Relaxed structures from a DFT study of a Ga vacancy near the interface of HfO2 on GaN(0001)

They can include metastable forms and reference structures, such as a clean host or a free molecule. Learned potentials proposed many of the starting structures, and made any amorphous part.

A periodic cell (Ga74H4Hf36N75O73, charge +4, net moment 1 μB), relaxed in r2SCAN:
262
Lattice="11.4785 0 0 -0.4415 11.47 0 0.3635 -0.1144 23.3649" pbc="T T T"
N 6.712 0.405 0.084
N 8.924 2.582 0.057
N 5.773 3.353 0.071
N 2.563 3.964 0.08
N 10.954 4.714 0.131
N 4.89 6.364 0.117
N 10.249 7.863 0.082
N 0.992 10.244 0.118
N 0.55 1.57 0.162
N 1.831 7.02 0.151
N 6.996 8.623 0.208
N 4.162 9.333 0.223
N 3.658 0.968 0.345
N 8.002 5.623 0.258
N 9.319 10.913 0.323
Ga 4.364 4.544 0.679
Ga 1.24 5.23 0.742
Ga 0.544 8.43 0.661
Ga 8.812 9.065 0.681
Ga 2.795 10.587 0.728
Ga 8.473 0.83 0.772
Ga 10.711 2.89 0.771
Ga 7.537 3.773 0.758
Ga 9.824 6.101 0.793
Ga 5.844 10.074 0.821
Ga 5.384 1.607 0.855
Ga 2.227 2.19 0.851
Ga 6.63 6.846 0.922
Ga 3.565 7.595 0.863
Ga -0.352 11.376 0.965
N 7.565 3.797 2.749
N 4.432 4.542 2.701
N 1.331 5.261 2.713
N 0.49 8.383 2.71
N 8.863 9.123 2.718
N 2.722 10.664 2.748
N 8.456 0.74 2.754
N 5.369 1.519 2.799
N 2.249 2.233 2.805
N 10.656 2.975 2.765
N 9.76 6.083 2.768
N 6.664 6.838 2.845
N 3.576 7.601 2.833
N 5.823 9.96 2.798
N -0.391 11.399 2.881
Ga 1.765 7.04 3.241
Ga 10.184 7.873 3.319
Ga 4.055 9.43 3.333
Ga 6.703 0.259 3.416
Ga 3.598 0.979 3.379
Ga 0.487 1.735 3.437
Ga 8.887 2.512 3.39
Ga 5.79 3.31 3.37
Ga 2.683 4.025 3.354
Ga 11.055 4.766 3.363
Ga 8.009 5.561 3.411
Ga 4.902 6.283 3.356
Ga 7.119 8.649 3.393
Ga 0.977 10.148 3.362
Ga 9.293 10.895 3.396
N 1.777 7.027 5.242
N 3.588 0.987 5.348
N 5.788 3.295 5.344
N 2.692 4.038 5.331
N 11.055 4.788 5.35
N 6.681 0.211 5.378
N 0.479 1.735 5.4
N 8.877 2.498 5.372
N 7.992 5.576 5.389
N 4.899 6.322 5.369
N 10.191 7.859 5.374
N 7.114 8.627 5.382
N 4.017 9.396 5.367
N 0.95 10.141 5.391
N 9.309 10.895 5.375
Ga 3.541 7.591 5.6
Ga 0.498 8.337 5.675
Ga 1.344 5.274 5.935
Ga 8.444 0.713 6.006
Ga 5.361 1.499 5.953
Ga 2.253 2.256 5.966
Ga 10.633 3.014 6.018
Ga 7.557 3.776 5.978
Ga 4.448 4.535 5.961
Ga 9.762 6.068 5.993
Ga 6.665 6.852 5.988
Ga 8.87 9.136 6.023
Ga 5.794 9.901 5.987
Ga 2.715 10.698 5.975
Ga 11.065 11.42 5.985
N 5.383 1.487 7.907
N 2.247 2.283 7.923
N 7.563 3.77 7.945
N 4.453 4.556 7.922
N 1.289 5.112 7.885
N 2.644 8.004 7.877
N 1.512 8.281 7.869
N 2.72 10.779 7.939
N 8.453 0.683 7.971
N 10.636 3.031 8.004
N 9.756 6.09 7.986
N 6.64 6.865 7.976
N 8.858 9.136 8.01
N 5.745 9.881 7.959
N 11.07 11.412 7.956
Ga 6.687 0.22 8.611
Ga 3.619 1.087 8.559
Ga 0.502 1.764 8.612
Ga 8.868 2.467 8.598
Ga 5.802 3.234 8.554
Ga 2.715 4.037 8.604
Ga 7.976 5.525 8.604
Ga 11.044 4.822 8.707
Ga 5.095 6.107 8.747
Ga 7.044 8.657 8.692
Ga 4.026 9.634 8.719
Ga 1.007 10.399 8.678
Ga 9.328 10.916 8.699
Ga 9.821 7.76 8.848
N 3.608 0.989 10.468
N 5.762 3.259 10.474
N 2.737 4.02 10.516
N 7.929 5.568 10.542
N 0.895 10.17 10.532
N 6.663 0.182 10.551
N 0.536 1.737 10.573
N 8.856 2.449 10.553
N 4.831 6.352 10.588
N 7.074 8.662 10.633
N 3.979 9.389 10.59
N 11.051 4.822 10.683
N 10.119 7.849 10.69
N 9.335 10.913 10.653
Ga 10.633 2.987 11.102
Ga 7.513 3.744 11.07
Ga 8.397 0.661 11.241
Ga 5.359 1.484 11.18
Ga 2.337 2.244 11.17
Ga 4.475 4.505 11.227
Ga 1.423 5.23 11.231
Ga 6.644 6.881 11.227
N 1.697 7.073 11.154
Ga 0.419 8.429 11.22
Ga 2.67 10.717 11.154
Ga 11.53 -0.028 11.324
Ga 3.488 7.63 11.276
Ga 5.736 9.938 11.335
Ga 9.65 6.044 11.39
Ga 8.822 9.171 11.44
O 10.593 2.804 12.944
O 7.516 3.599 12.909
O 2.491 11.004 12.906
O 5.327 1.324 12.965
O 2.518 2.341 13.041
O 4.857 4.356 13.032
O 2.093 5.111 13.019
O 6.334 6.851 13.04
H 8.818 9.212 12.978
O 9.06 6.169 13.109
O 0.53 8.701 13.08
O 0.306 0.092 13.155
O 8.289 0.625 13.155
O 3.487 7.845 13.167
O 5.587 9.928 13.165
Hf 1.571 7.032 13.754
Hf 0.705 1.93 14.019
Hf 8.847 2.466 13.967
Hf 6.661 5.054 14.15
Hf 3.916 0.831 14.197
Hf 5.223 8.147 14.233
Hf 3.363 4.317 14.436
Hf 1.241 10.167 14.406
O 11.436 5.994 14.601
O 4.803 6.011 14.754
Hf 6.954 11.137 14.796
O 6.939 9.054 14.951
O 8.782 4.166 15.051
Hf 9.471 6.243 15.051
O 1.864 0.801 15.191
O 1.496 3.399 15.218
O 3.117 10.472 15.201
O 10.472 1.909 15.398
O 2.428 5.945 15.364
O 1.517 8.264 15.431
O 3.985 2.53 15.478
O 5.585 0.451 15.564
O 7.814 1.715 15.615
O 7.457 6.408 15.614
O 6.07 4.095 15.778
O -0.13 10.157 15.854
O 8.62 10.751 15.932
O 4.368 8.426 16.112
Hf 0.707 4.974 16.28
O 9.724 7.957 16.253
Hf 10.771 0.203 16.714
Hf 7.867 8.829 16.689
Hf 6.002 2.251 16.751
O 10.004 5.252 16.799
Hf 9.347 3.147 16.949
Hf 2.974 7.199 16.924
Hf 4.231 10.448 16.873
Hf 2.533 2.235 17.071
O 6.304 10.236 17.078
O 4.67 5.894 17.173
Hf 0.024 8.607 17.229
O 2.478 4.375 17.273
Hf 6.715 5.499 17.43
O 0.74 6.603 17.479
O 0.863 1.241 17.593
O 7.53 3.479 17.638
O 11.414 3.679 17.646
O 3.562 0.536 17.738
O 2.076 8.946 17.837
O 6.879 7.545 17.945
O 9.82 1.47 18.062
O 4.444 2.858 18.108
O 10.669 10.239 18.23
O 6.127 0.921 18.356
O 8.236 9.585 18.673
Hf 3.804 4.769 18.758
Hf 10.445 5.627 18.832
O 8.464 5.849 18.753
O 4.489 9.836 18.833
O 3.113 6.755 18.978
O 10.514 7.67 19.105
Hf 11.523 2.304 19.206
O 5.834 4.938 19.22
Hf 6.427 10.592 19.158
O 2.139 2.837 19.301
O 10.031 3.74 19.611
Hf 4.343 1.134 19.65
Hf 7.942 7.599 19.73
Hf 2.898 8.942 19.687
Hf 9.671 10.512 19.972
O 11.436 0.598 20.332
O 8.379 0.198 20.432
O 2.413 10.736 20.362
O 6.483 8.956 20.457
O 5.739 0.069 20.75
O 5.553 2.525 20.679
O 1.334 5.197 20.728
O 1.401 7.94 20.832
O 3.882 4.733 20.92
O 10.044 5.926 21.031
O 9.076 8.755 20.999
Hf 6.136 4.428 21.123
O 4.031 7.914 21.093
O 6.905 6.472 21.173
O 11.196 9.877 21.242
O 2.943 1.521 21.302
O 11.668 2.913 21.273
O 7.916 3.456 21.258
Hf 10.878 7.84 21.263
Hf 2.142 3.39 21.377
Hf 2.643 6.468 21.434
Hf 7.107 1.363 21.5
Hf 1.467 -0.046 21.599
Hf 9.962 3.959 21.64
Hf 5.799 8.032 22.033
H 8.25 5.747 22.631
H 3.992 0.962 22.691
H 9.793 10.815 22.676

A periodic cell (Ga74H4Hf36N75O73, net moment 1 μB), relaxed in r2SCAN:
262
Lattice="11.4785 0 0 -0.4415 11.47 0 0.3635 -0.1144 23.3649" pbc="T T T"
N 6.714 0.406 0.087
N 8.939 2.582 0.081
N 5.777 3.349 0.083
N 2.563 3.958 0.098
N 4.893 6.356 0.098
N 1.826 7.013 0.109
N 10.241 7.861 0.096
N 0.993 10.24 0.114
N 0.554 1.563 0.185
N 10.969 4.712 0.151
N 6.986 8.619 0.2
N 4.157 9.332 0.221
N 8.002 5.621 0.268
N 9.316 10.906 0.327
N 3.659 0.96 0.358
Ga 4.366 4.545 0.704
Ga 0.547 8.414 0.692
Ga 8.806 9.06 0.717
Ga 8.476 0.83 0.788
Ga 10.72 2.897 0.814
Ga 7.541 3.771 0.78
Ga 1.256 5.249 0.775
Ga 9.826 6.098 0.822
Ga 5.843 10.072 0.827
Ga 2.784 10.584 0.774
Ga 5.384 1.607 0.873
Ga 2.235 2.191 0.877
Ga 6.619 6.842 0.935
Ga 3.545 7.575 0.855
Ga -0.353 11.359 0.984
N 4.432 4.553 2.704
N 1.345 5.3 2.743
N 0.499 8.376 2.696
N 8.866 9.118 2.721
N 8.456 0.744 2.757
N 5.365 1.521 2.806
N 2.254 2.238 2.818
N 10.665 2.983 2.785
N 7.565 3.797 2.756
N 9.762 6.084 2.774
N 6.653 6.838 2.84
N 3.566 7.602 2.789
N 5.813 9.958 2.784
N 2.717 10.652 2.758
N -0.39 11.396 2.88
Ga 6.698 0.253 3.432
Ga 3.595 0.963 3.412
Ga 8.891 2.517 3.416
Ga 5.784 3.317 3.395
Ga 2.684 4.041 3.393
Ga 11.073 4.785 3.405
Ga 8.007 5.57 3.433
Ga 4.876 6.31 3.413
Ga 1.784 7.085 3.382
Ga 10.21 7.875 3.38
Ga 7.117 8.643 3.413
Ga 4.046 9.396 3.394
Ga 0.97 10.119 3.423
Ga 9.295 10.891 3.419
Ga 0.494 1.729 3.466
N 5.786 3.293 5.349
N 2.691 4.048 5.346
N 1.792 7.095 5.343
N 10.193 7.864 5.342
N 4.025 9.39 5.344
N 6.685 0.218 5.374
N 3.583 0.974 5.361
N 0.483 1.743 5.405
N 8.884 2.509 5.378
N 11.07 4.803 5.361
N 7.99 5.576 5.383
N 4.888 6.33 5.353
N 7.108 8.629 5.37
N 0.939 10.142 5.369
N 9.31 10.904 5.372
Ga 8.447 0.718 6.023
Ga 5.355 1.495 5.976
Ga 2.259 2.261 5.995
Ga 10.646 3.033 6.044
Ga 7.555 3.786 6.003
Ga 4.451 4.556 5.996
Ga 1.359 5.324 6.012
Ga 9.761 6.088 6.017
Ga 6.646 6.85 6.016
Ga 3.549 7.606 5.982
Ga 0.479 8.353 6.02
Ga 8.875 9.126 6.033
Ga 5.781 9.9 6.011
Ga 2.702 10.655 6.003
Ga 11.081 11.415 6.012
N 5.365 1.474 7.914
N 2.268 2.251 7.938
N 4.47 4.546 7.938
N 1.326 5.17 7.914
N 3.722 7.652 7.884
N 0.339 8.473 7.916
N 2.693 10.662 7.95
N 11.518 -0.029 7.961
N 8.447 0.701 7.972
N 10.646 3.032 8.01
N 7.56 3.774 7.951
N 9.744 6.082 7.979
N 6.641 6.848 7.976
N 8.856 9.134 7.988
N 5.771 9.898 7.958
Ga 5.782 3.253 8.549
Ga 6.671 0.197 8.597
Ga 3.602 0.98 8.551
Ga 0.515 1.741 8.606
Ga 8.875 2.484 8.59
Ga 2.714 4.047 8.579
Ga 7.975 5.57 8.59
Ga 4.859 6.316 8.634
Ga 7.089 8.637 8.643
Ga 4 9.391 8.629
Ga 0.929 10.152 8.598
Ga 11.081 4.854 8.665
Ga 10.175 7.847 8.674
Ga 9.338 10.903 8.652
N 6.674 0.179 10.538
N 3.624 0.977 10.471
N 5.78 3.237 10.472
N 2.74 4.018 10.509
N 7.941 5.567 10.533
N 0.902 10.17 10.525
N 0.543 1.744 10.574
N 8.869 2.46 10.555
N 4.821 6.342 10.593
N 10.137 7.863 10.622
N 7.074 8.659 10.59
N 3.985 9.378 10.575
N 9.353 10.914 10.614
N 11.071 4.832 10.661
Ga 2.351 2.24 11.139
Ga 10.65 3.008 11.08
Ga 7.521 3.761 11.051
Ga 6.626 6.875 11.148
Ga 2.671 10.692 11.107
Ga 8.417 0.651 11.177
Ga 5.373 1.472 11.178
Ga 4.494 4.511 11.171
Ga 1.435 5.235 11.213
Ga 0.402 8.44 11.207
Ga 11.553 -0.035 11.283
Ga 9.669 6.097 11.306
N 1.689 7.078 11.311
Ga 3.496 7.634 11.272
Ga 5.734 9.919 11.287
Ga 8.834 9.141 11.359
O 10.607 2.814 12.936
O 7.517 3.649 12.91
H 8.798 9.24 12.906
O 2.503 10.996 12.887
O 5.379 1.258 12.979
O 2.521 2.31 13.023
O 4.845 4.23 12.983
O 2.108 5.111 13.044
O 6.421 6.886 12.989
O 0.319 0.111 13.142
O 8.317 0.62 13.094
O 9.189 6.209 13.071
O 0.498 8.713 13.096
O 5.666 9.936 13.143
O 3.452 7.945 13.194
Hf 1.569 7.048 13.734
Hf 8.829 2.475 13.908
Hf 0.724 1.948 13.991
Hf 6.515 5.098 14.092
Hf 3.91 0.819 14.173
Hf 5.191 8.029 14.229
Hf 3.42 4.385 14.42
Hf 1.225 10.183 14.363
O 11.449 5.996 14.636
Hf 6.881 11.104 14.619
O 4.761 6.044 14.656
O 8.902 4.136 15.043
Hf 9.453 6.219 15
O 6.857 9.038 14.986
O 1.874 0.821 15.183
O 1.512 3.401 15.247
O 3.092 10.47 15.199
O 10.456 1.887 15.386
O 2.419 5.973 15.398
O 7.746 1.721 15.509
O 4.008 2.517 15.476
O 1.452 8.284 15.455
O 5.581 0.393 15.558
O 7.446 6.35 15.58
O 6.029 4.108 15.779
O 11.318 10.196 15.812
O 8.555 10.768 15.886
O 4.328 8.404 16.147
O 9.71 7.967 16.22
Hf 0.713 4.992 16.285
Hf 10.716 0.214 16.682
Hf 6.013 2.235 16.69
Hf 7.864 8.884 16.665
O 9.988 5.281 16.826
Hf 9.376 3.174 16.895
Hf 4.206 10.413 16.866
Hf 2.527 2.239 17.032
Hf 2.984 7.166 16.971
Hf 0.02 8.616 17.137
O 6.253 10.178 17.157
O 2.466 4.39 17.325
O 4.676 5.899 17.315
Hf 6.702 5.484 17.41
O 0.709 6.613 17.52
O 0.844 1.247 17.559
O 7.547 3.465 17.579
O 11.397 3.683 17.644
O 3.549 0.532 17.723
O 2.077 8.934 17.846
O 6.939 7.524 17.911
O 9.809 1.476 18.05
O 4.435 2.845 18.11
O 10.661 10.221 18.2
O 6.125 0.936 18.357
O 8.229 9.603 18.675
Hf 3.844 4.759 18.773
Hf 10.426 5.619 18.84
O 8.442 5.789 18.801
O 4.438 9.875 18.872
O 3.069 6.748 19.071
O 10.375 7.65 19.141
Hf 11.53 2.291 19.19
O 5.883 4.865 19.245
Hf 6.403 10.586 19.169
O 2.134 2.779 19.316
Hf 4.343 1.152 19.61
O 10.069 3.734 19.652
Hf 7.978 7.593 19.692
Hf 2.862 8.954 19.7
Hf 9.665 10.504 19.953
O 11.422 0.59 20.314
O 8.376 0.197 20.441
O 6.469 8.925 20.427
O 2.349 10.737 20.361
O 5.55 2.524 20.696
O 1.316 5.151 20.722
O 5.726 0.075 20.756
O 1.339 7.93 20.819
O 3.886 4.732 20.937
O 9.044 8.779 21.024
Hf 6.158 4.424 21.143
O 10.05 5.911 21.084
O 4.002 7.957 21.135
O 6.919 6.468 21.164
O 2.952 1.506 21.328
O 11.687 2.868 21.306
O 7.933 3.439 21.279
Hf 10.834 7.845 21.29
O 11.172 9.886 21.256
Hf 2.152 3.37 21.389
Hf 2.618 6.461 21.37
Hf 7.098 1.357 21.503
Hf 1.443 -0.034 21.612
Hf 9.991 3.944 21.669
Hf 5.808 8.008 22.018
H 8.266 5.74 22.64
H 3.985 0.945 22.703
H 9.785 10.791 22.68

A periodic cell (Ga74H4Hf36N75O73, charge +4, net moment 1 μB), relaxed in r2SCAN:
262
Lattice="11.4785 0 0 -0.4415 11.47 0 0.3635 -0.1144 23.3649" pbc="T T T"
N 6.722 0.416 0.08
N 8.939 2.599 0.068
N 5.779 3.372 0.076
N 2.566 3.969 0.097
N 10.973 4.721 0.126
N 4.897 6.376 0.144
N 10.257 7.872 0.095
N 0.996 10.257 0.121
N 0.564 1.589 0.162
N 1.845 7.03 0.156
N 7.002 8.633 0.201
N 3.669 0.985 0.344
N 8.013 5.631 0.251
N 4.171 9.343 0.252
N 9.325 10.929 0.312
Ga 0.56 8.436 0.645
Ga 4.365 4.555 0.684
Ga 1.254 5.246 0.745
Ga 8.816 9.08 0.668
Ga 2.804 10.606 0.711
Ga 8.484 0.848 0.765
Ga 5.394 1.624 0.85
Ga 10.724 2.909 0.778
Ga 7.547 3.784 0.759
Ga 9.836 6.101 0.785
Ga 5.859 10.086 0.812
Ga 2.24 2.201 0.865
Ga 6.646 6.856 0.916
Ga 3.568 7.603 0.868
Ga -0.35 11.394 0.958
N 8.474 0.759 2.745
N 7.577 3.808 2.748
N 4.443 4.545 2.703
N 1.349 5.276 2.721
N 0.504 8.397 2.733
N 8.873 9.143 2.702
N 2.738 10.688 2.735
N 5.384 1.531 2.795
N 2.264 2.249 2.816
N 10.674 2.996 2.768
N 9.776 6.086 2.759
N 6.69 6.851 2.837
N 5.851 9.979 2.788
N 3.595 7.613 2.87
N -0.384 11.423 2.87
Ga 1.777 7.045 3.243
Ga 4.938 6.277 3.337
Ga 10.176 7.879 3.288
Ga 4.082 9.466 3.297
Ga 0.993 10.186 3.329
Ga 6.725 0.28 3.406
Ga 3.614 0.998 3.382
Ga 0.5 1.756 3.439
Ga 8.906 2.53 3.386
Ga 5.805 3.319 3.369
Ga 2.695 4.041 3.373
Ga 11.078 4.783 3.378
Ga 8.029 5.569 3.408
Ga 7.137 8.661 3.384
Ga 9.305 10.912 3.386
N 5.804 3.303 5.342
N 2.706 4.061 5.344
N 1.801 7.065 5.295
N 10.189 7.867 5.342
N 4.055 9.424 5.34
N 6.708 0.231 5.366
N 3.603 0.989 5.354
N 0.497 1.757 5.397
N 8.902 2.518 5.365
N 11.09 4.812 5.353
N 8.015 5.584 5.381
N 4.932 6.326 5.356
Ga 3.587 7.618 5.445
N 7.137 8.637 5.371
N 0.963 10.178 5.364
N 9.329 10.911 5.362
Ga 0.489 8.382 5.512
Ga 5.379 1.506 5.942
Ga 11.522 -0.025 5.972
Ga 8.471 0.735 5.994
Ga 2.271 2.273 5.968
Ga 10.656 3.041 6.019
Ga 7.575 3.787 5.974
Ga 4.465 4.545 5.962
Ga 1.367 5.292 6.021
Ga 9.785 6.075 5.989
Ga 6.692 6.861 5.981
Ga 8.891 9.152 6.012
Ga 5.828 9.92 5.962
Ga 2.731 10.686 5.951
N 11.531 -0.035 7.942
N 5.394 1.47 7.897
N 2.273 2.281 7.924
N 7.576 3.773 7.938
N 4.475 4.551 7.921
N 1.358 5.292 7.946
N 5.813 9.899 7.934
N 2.722 10.671 7.92
N 8.489 0.702 7.958
N 10.657 3.052 8
N 9.782 6.084 7.973
N 6.675 6.87 7.966
N 8.903 9.141 7.992
N 0.767 8.099 8.238
N 1.708 7.467 8.271
Ga 3.627 1.079 8.539
Ga 5.816 3.228 8.544
Ga 6.738 0.246 8.598
Ga 0.516 1.791 8.598
Ga 8.9 2.49 8.59
Ga 2.692 4.09 8.577
Ga 8.024 5.527 8.592
Ga 11.134 4.845 8.67
Ga 5.142 6.091 8.734
Ga 7.107 8.657 8.671
Ga 4.136 9.742 8.734
Ga 1.005 10.44 8.685
Ga 9.352 10.924 8.682
Ga 9.938 7.775 8.786
N 3.633 0.969 10.446
N 6.693 0.186 10.532
N 8.879 2.462 10.546
N 5.791 3.248 10.461
N 2.759 4.012 10.508
N 7.978 5.568 10.529
N 0.92 10.178 10.533
N 0.549 1.742 10.556
N 4.878 6.334 10.58
N 7.114 8.669 10.605
N 4.024 9.397 10.564
N 9.364 10.919 10.634
N 11.103 4.836 10.682
N 10.165 7.856 10.657
N 1.766 7.09 10.975
Ga 2.353 2.228 11.147
Ga 10.653 3.001 11.097
Ga 7.536 3.753 11.07
Ga 8.428 0.671 11.223
Ga 5.385 1.479 11.176
Ga 4.497 4.477 11.22
Ga 6.707 6.885 11.203
Ga 0.412 8.467 11.228
Ga 2.698 10.712 11.159
Ga 11.543 -0.004 11.325
Ga 1.458 5.183 11.261
Ga 3.601 7.639 11.253
Ga 5.799 9.944 11.339
Ga 9.696 6.054 11.372
Ga 8.855 9.17 11.413
O 10.588 2.792 12.935
O 7.518 3.646 12.91
O 2.491 10.985 12.902
O 5.333 1.272 12.956
O 2.488 2.299 13.003
O 4.84 4.235 13.007
O 2.142 5.242 13.018
O 6.406 6.882 12.995
H 8.853 9.22 12.953
O 8.287 0.616 13.123
O 9.178 6.217 13.101
O 3.411 7.884 13.095
O 0.576 8.637 13.059
O 0.313 0.086 13.156
O 5.614 9.92 13.151
Hf 1.547 7.037 13.922
Hf 0.708 1.959 14.021
Hf 8.818 2.465 13.956
Hf 6.556 5.098 14.129
Hf 3.905 0.831 14.191
Hf 5.156 8.044 14.244
Hf 1.217 10.199 14.41
Hf 3.488 4.393 14.511
O 11.443 5.971 14.654
O 4.775 6.068 14.664
Hf 6.897 11.095 14.72
O 6.845 9.006 14.969
O 8.812 4.145 15.062
Hf 9.447 6.209 15.057
O 1.856 0.806 15.184
O 1.525 3.437 15.179
O 3.077 10.467 15.201
O 10.446 1.897 15.392
O 3.978 2.511 15.492
O 2.441 5.966 15.453
O 1.457 8.293 15.498
O 5.559 0.411 15.554
O 7.755 1.702 15.562
O 7.443 6.372 15.614
O 5.952 4.107 15.761
O 11.308 10.163 15.838
O 8.565 10.723 15.887
O 4.295 8.402 16.139
Hf 0.716 4.943 16.322
O 9.704 7.938 16.255
Hf 10.707 0.194 16.701
Hf 5.988 2.231 16.732
Hf 7.834 8.816 16.673
O 10.007 5.243 16.827
Hf 9.342 3.155 16.937
Hf 4.206 10.416 16.874
Hf 2.976 7.162 17.049
Hf 2.513 2.204 17.08
O 6.266 10.2 17.097
Hf -0.001 8.605 17.229
O 2.474 4.347 17.313
O 4.637 5.885 17.33
Hf 6.658 5.496 17.438
O 0.722 6.587 17.52
O 0.835 1.201 17.578
O 7.498 3.48 17.581
O 11.411 3.609 17.605
O 3.539 0.512 17.739
O 6.858 7.53 17.941
O 2.046 8.916 17.899
O 9.78 1.459 18.052
O 4.421 2.821 18.133
O 10.639 10.231 18.216
O 6.112 0.91 18.351
O 8.217 9.566 18.666
Hf 3.824 4.723 18.804
Hf 10.42 5.647 18.84
O 8.441 5.84 18.762
O 4.454 9.828 18.846
O 3.058 6.723 19.113
O 10.474 7.682 19.119
Hf 6.406 10.572 19.15
Hf 11.506 2.28 19.195
O 2.098 2.798 19.318
O 5.861 4.857 19.255
O 10.041 3.747 19.597
Hf 4.33 1.117 19.652
Hf 7.929 7.593 19.724
Hf 2.87 8.964 19.74
Hf 9.651 10.491 19.965
O 11.412 0.58 20.32
O 8.369 0.177 20.42
O 6.463 8.939 20.447
O 2.388 10.765 20.367
O 5.729 0.045 20.749
O 5.544 2.497 20.705
O 1.303 5.17 20.759
O 1.368 7.946 20.869
O 3.876 4.707 20.953
O 10.029 5.925 21.043
O 9.05 8.753 21.012
O 4.008 7.954 21.149
Hf 6.147 4.396 21.154
O 6.889 6.461 21.18
O 2.941 1.524 21.321
O 11.64 2.875 21.276
O 7.927 3.423 21.257
Hf 10.855 7.841 21.277
O 11.175 9.879 21.258
Hf 2.11 3.373 21.406
Hf 2.636 6.453 21.391
Hf 7.103 1.335 21.487
Hf 1.438 -0.027 21.602
Hf 9.963 3.95 21.633
Hf 5.798 8.024 22.033
H 8.264 5.753 22.624
H 3.987 0.993 22.692
H 9.799 10.829 22.666
